compound, system, method, remark, quartet → BS doublet spin-state energy ΔE [kJ mol⁻¹]
gaseous TiCl, -, ωB97M(2)//PBE0-D3(BJ), -, 32.4
gaseous RuI, -, PBE0-D3(BJ), spin-orbit coupling is treated only roughly, 65.6
gaseous Cr(dmap)3, dmap: 1-dimethylamino-2-propoxo, ωB97M(2)//PBE0-D3(BJ), -, 67.7
gaseous NbCl2, -, r2SCAN-D4//PBE0-D3(BJ), -, 48.2
gaseous CrCl3, -, r2SCAN-D4//PBE0-D3(BJ), -, 58.1
gaseous RhF2, -, ωB97M(2)//PBE0-D3(BJ), -, 49.8
gaseous RuHF2, -, PBE0-D3(BJ), -, 62.0
gaseous TaCl2, -, r2SCAN-D4//PBE0-D3(BJ), a ground state's spin is unsure, 16.4